First-principles data

| crystal | space group | system | theory | remark | ΔE_sub [eV] |
|---|---|---|---|---|---|
| Ag2ZnIn | I4/mmm, no. 139 | gold substituting for silver (AuAg), 1-in-16 replacement | GGA-PBEsol | - | -0.26 |
| Li2VF6 | P4_2/mnm, no. 136 | lead substituting for lithium (Pb_Li), 1-in-8 replacement | r²SCAN | - | 2.74 |
| Hf2TiGeO8 | Pmmm, no. 47 | indium substituting for titanium (InTi), 1-in-4 replacement | r²SCAN | - | 6.71 |
| palmierite-type barium orthovanadate | - | lutetium substituting for vanadium (Lu_V), 1-in-4 replacement | HSE | - | 5.32 |
| Mn5NiS8 | I-4m2 | Fe substituting for Mn (4-fold site), 1 in 10 | optPBE-vdW | doubtful: it includes the strain energy of another functional's geometry | 0.37 |
| Ni5CuGe2 | Pbam, no. 55 | silicon substituting for germanium (SiGe), 1-in-8 replacement | GGA-PBEsol | - | -0.67 |
| Ga2AlAs3 | C2, no. 5 | silicon substituting for arsenic (SiAs) (site 2 of 3), 1-in-24 replacement | HSE | doubtful: it includes the strain energy of another functional's geometry | 2.15 |
| HgIn4P4S | R3m, no. 160 | gallium substituting for indium (GaIn) (site 2 of 4), 1-in-16 replacement | HSE | - | -0.20 |
| Ni3Sn-type Ti3In | - | germanium substituting for titanium (GeTi), 1-in-18 replacement | OFR2 | doubtful: it includes the strain energy of another functional's geometry | -0.24 |
| trilead tetraoxide | Pbam, no. 55 | phosphorus substituting for oxygen (PO) (3-fold site), 1-in-16 replacement | r²SCAN | - | 4.17 |
| atokite (Pd3Sn) | - | gallium substituting for tin (GaSn), 1-in-8 replacement | PET-OMat-S (machine-learned potential) | - | 0.19 |
| InGa7N8 | Pm, no. 6 | magnesium substituting for gallium (MgGa) (site 2 of 7), 1-in-14 replacement | vdW-DF | doubtful: it includes the strain energy of another functional's geometry | 0.41 |
| Cr2Hf2C3 | P-1, no. 2 | cobalt substituting for chromium (CoCr), 1-in-10 replacement | BEEF-vdW | doubtful: it includes the strain energy of another functional's geometry | 0.77 |
| CaYS2 | R-3m | Mg substituting for Ca, 1 in 7 | r²SCAN | - | 2.10 |
| 2H-tungsten(IV) sulfide | P6_3/mmc, no. 194 | rhodium substituting for tungsten (RhW), 1-in-8 replacement | MS0 | doubtful: it includes the strain energy of another functional's geometry | 3.98 |
| Sr2Cu3InSn4 | P-4m2, no. 115 | zinc substituting for copper (ZnCu) (5-fold site), 1-in-12 replacement | r²SCAN | - | -0.04 |
| Al3N2As | P6_3mc, no. 186 | zinc substituting for aluminum (ZnAl) (next to 4 N), 1-in-24 replacement | LDA | doubtful: it includes the strain energy of another functional's geometry | 0.72 |
| MoPt6Pd | P4/mmm | Au substituting for Pt (next to 4 Pd and 8 Pt), 1 in 24 | r²SCAN+rVV10 | - | 0.35 |
| Ba2RuInO6 | Fm-3m | P substituting for O, 1 in 18 | SevenNet-0+D3(BJ) (machine-learned potential) | not the ground state | 4.81 |
| wolframite-type ScNbO4 | P2/c | Ru substituting for Sc, 1 in 4 | LDA | doubtful: it includes the strain energy of another functional's geometry | 8.09 |
| ScIn4GaN6 | P3, no. 143 | germanium substituting for indium (GeIn) (site 1 of 2), 1-in-12 replacement | r²SCAN+SOC | doubtful: it includes the strain energy of another functional's geometry | 0.17 |
| ScAlN2 | C2/m, no. 12 | germanium substituting for aluminum (GeAl) (site 3 of 3), 1-in-8 replacement | MACE-MPA-0 (machine-learned potential) | - | 3.15 |
| CoAuSn6 | R-3 | Ag substituting for Au, 1 in 4 | HSE | - | 0.54 |
| Zr5NiSb3 | P63/mcm | Co substituting for Ni, 1 in 4 | PET-OMat-S (machine-learned potential) | - | 0.40 |
| Ga2B2P3Sb | P1, no. 1 | silicon substituting for phosphorus (SiP) (site 2 of 6), 1-in-12 replacement | r²SCAN+D3(BJ)-ATM | doubtful: it includes the strain energy of another functional's geometry | 1.15 |
| CdZn3O4 | P2_1, no. 4 | fluorine substituting for oxygen (FO) (site 1 of 4), 1-in-16 replacement | LDA | doubtful: it includes the strain energy of another functional's geometry | -0.38 |
| NbPt3 | Pmmn, no. 59 | gold substituting for platinum (AuPt) (site 2 of 2), 1-in-24 replacement | r²SCAN+SOC | doubtful: it includes the strain energy of another functional's geometry | 0.74 |
| Ba3NiO4 | R-3c, no. 167 | selenium substituting for nickel (SeNi), 1-in-4 replacement | r²SCAN | - | 1.14 |
| VMoN2 | P-6m2, no. 187 | antimony substituting for vanadium (Sb_V), 1-in-9 replacement | rev-vdW-DF2 | doubtful: it includes the strain energy of another functional's geometry | 7.56 |
| LaZr4Se8 | R-3m | Hf substituting for Zr (site 2 of 2), 1 in 16 | GGA-PBEsol | - | 0.14 |
| Sc6RuTe2 | P31m, no. 157 | selenium substituting for tellurium (SeTe), 1-in-6 replacement | GGA-PBEsol | - | -0.46 |
| ScHf4Zn5 | P4/mmm, no. 123 | titanium substituting for scandium (TiSc), 1-in-4 replacement | r²SCAN | - | 0.45 |